Computed values

Task: estimate the MACE-MPA-0 (machine-learned potential) result for CoFe (space group Pm-3m).
Answer: Hill shear modulus 111.7 GPa, Young's modulus (Voigt–Reuss–Hill average) 285.1 GPa, E − E(P-6m2) -133.0 meV/atom, Hill-averaged Poisson ratio 0.276, longitudinal wave velocity of the polycrystalline aggregate 6.648 km/s and aggregate shear-wave velocity V_S 3.697 km/s

Q: What does revPBE give for wurtzite aluminum antimonide?
A: The Hill shear modulus is 28.31 GPa, the Young's modulus (Voigt–Reuss–Hill average) is 70.76 GPa, the stiffness matrix element C11 is 88.77 GPa, the stiffness matrix element C12 is 30.48 GPa and the stiffness matrix element C13 is 21.12 GPa.
Experimentally, AlSb (F-43m) has a shear modulus of 32.5 GPa (isotropic average). Experimentally, AlSb (zincblende, F-43m) has a Young's modulus of 79.4 GPa (isotropic polycrystal average).

Q: What does Stillinger-Weber (force field) give for ordered Hg0.25Zn0.75Se (space group P3m1)?
A: The Hill shear modulus is 25.20 GPa, the Young's modulus (Voigt–Reuss–Hill average) is 66.54 GPa, the stiffness matrix element C11 is 104.3 GPa, the stiffness matrix element C12 is 47.43 GPa, the stiffness matrix element C13 is 40.08 GPa and the stiffness matrix element C33 is 92.73 GPa.

Q: What does PET-OMAD-S (machine-learned potential) give for ReMoO6 (space group P6/mmm)?
A: The Hill shear modulus is 108.8 GPa, the Young's modulus (Voigt–Reuss–Hill average) is 270.9 GPa, the stiffness matrix element C11 is 371.5 GPa, the stiffness matrix element C12 is 89.10 GPa, the stiffness matrix element C13 is 35.22 GPa and the stiffness matrix element C33 is 543.4 GPa.